DFT results

wurtzite ZnO (space group P63mc), Ag on Zn's site next to a vacancy of Zn, charge 0, spin 1/2, about Cs symmetry, nucleus: Zn with 4 O at 1.96 to 1.98 Å, 4.39 Å from the atom with the most spin, mean of 2 alike | HSE (remark: the isotropic part lacks core polarization) | principal component of A(⁶⁷Zn) with the smallest absolute value: -1.09 MHz | ⁶⁷Zn HFC tensor eigenvalue of intermediate magnitude: -1.53 MHz | largest-magnitude principal value of the ⁶⁷Zn hyperfine tensor: -1.71 MHz